According to r²SCAN+U, LiVSi2O6 (C2/c, #15) has an E above hull of 0.0 meV per atom and a crystallographic density D_x of 3.36 g/cc.
According to HSE06+SOC, mobile electrons in KLi6TaO6 (R-3m, #166) has a peak relaxation-time-normalized power factor at 300 K of 13 ×10¹⁰ W/(m K² s), a peak relaxation-time-normalized power factor at 600 K of 13 ×10¹⁰ W/(m K² s) and a peak relaxation-time-normalized power factor at 900 K of 11 ×10¹⁰ W/(m K² s).
At the r²SCAN+rVV10 level, AgIn2PSe2 (I-4m2, #119) (T = 300 K) shows a cutoff frequency for 50% of the phonon heat transport in 100 nm grains of 56 cm^-1 and a cutoff frequency for 90% of the phonon heat transport in 100 nm grains of 143 cm^-1.
At the r²SCAN+U and HSE06 level, CrP2O7 (P21, #4) shows a stiffness coefficient c46 of -22.0 GPa.
At the r²SCAN+U level, Fe2WO6 (Pbcn, #60) shows a mean Fe on-site force constant of 228 N/m, a mean W on-site force constant of 553 N/m and a mean O on-site force constant of 226 N/m.
At the r2SCAN meta-GGA level, Y4Ga2O9 (P21/c, #14) (T = 300 K) shows an intragranular κ_lat along the a axis (grain size 100 nm) of 2.3 W/mK, an intragranular κ_lat along the b axis (grain size 100 nm) of 1.9 W/mK and a single-grain lattice thermal conductivity κ_l (c axis, 100 nm grain) of 1.8 W/mK.
At the HSE06 hybrid DFT level, LaSeF (P-6m2, #187) shows an optical permittivity ε_opt of 5.52, a refractive index (RI) of 2.35, a linear birefringence of 0.090, a reflectivity below the band gap of 0.162 and an optical polarizability of 9.22 Å³ per formula unit.
According to r2SCAN meta-GGA, BiAl2SbO8 (Cmmm, #65) (T = 600 K) has an intragranular κ_lat along the a axis (grain size 100 nm) of 7.8 W/mK, an intragranular κ_lat along the b axis (grain size 100 nm) of 5.7 W/mK and a single-grain lattice thermal conductivity κ_l (c axis, 100 nm grain) of 8.6 W/mK.
At the r²SCAN+SOC level, holes in SrYSi4N7 (P63mc) shows a thermopower at 900 K for a doping level of 1e+18 cm⁻³ of 780 μV/K, a thermopower at 900 K for a doping level of 1e+19 cm⁻³ of 581 μV/K, a thermopower at 900 K for a doping level of 1e+20 cm⁻³ of 383 μV/K and a thermopower at 900 K for a doping level of 1e+21 cm⁻³ of 184 μV/K.
According to r²SCAN+SOC, holes in Nd2O2S (P-3m1) has a peak relaxation-time-normalized power factor at 300 K of 9.8 ×10¹⁰ W/(m K² s), a peak relaxation-time-normalized power factor at 600 K of 25 ×10¹⁰ W/(m K² s) and a peak relaxation-time-normalized power factor at 900 K of 40 ×10¹⁰ W/(m K² s).
At the r²SCAN+SOC level, mobile electrons in YAg3S3 (R-3, #148) shows a thermopower at 300 K for a doping level of 1e+18 cm⁻³ of -380 μV/K, a thermopower at 300 K for a doping level of 1e+19 cm⁻³ of -194 μV/K, a thermopower at 300 K for a doping level of 1e+20 cm⁻³ of -77 μV/K and a thermopower at 300 K for a doping level of 1e+21 cm⁻³ of -72 μV/K.
At the HSE06 hybrid DFT level, anti-bixbyite Be3N2 shows an optical permittivity ε_opt of 4.29, a refractive index (RI) of 2.07, a linear birefringence of 0.000, a reflectivity below the band gap of 0.122 and an optical polarizability of 4.17 Å³ per formula unit.
At the HSE06 hybrid DFT level, Gd5Mo2O12 (P1) shows an optical permittivity ε_opt of 4.60, a refractive index (RI) of 2.14, a linear birefringence of 0.320, a reflectivity below the band gap of 0.133 and an optical polarizability of 34.1 Å³ per formula unit.
At the r²SCAN+SOC level, hole-type charge carriers in In4Sn3O12 (P1, #1) (remark: The holes are so heavy that they may hop rather than move in bands, which the calculation assumes) shows a thermopower at 600 K for a doping level of 1e+18 cm⁻³ of 827 μV/K, a thermopower at 600 K for a doping level of 1e+19 cm⁻³ of 628 μV/K, a thermopower at 600 K for a doping level of 1e+20 cm⁻³ of 430 μV/K and a thermopower at 600 K for a doping level of 1e+21 cm⁻³ of 232 μV/K.
According to r2SCAN meta-GGA, Sr3Sc2MoO9 (C2/m, #12) has an E above hull of 0.0 meV per atom, an atomisation energy per atom of 6.21 eV per atom and a crystallographic density D_x of 5.04 g/cc.
At the r²SCAN and r²SCAN+rVV10 level, Bi2TeSe2 (R3m) shows an optical permittivity ε_opt of 18.0, an ionic dielectric constant ε_ion of 43.1, a refractive index (RI) of 4.24, a linear birefringence of 0.929, a reflectivity below the band gap of 0.383 and an optical polarizability of 31.4 Å³ per formula unit.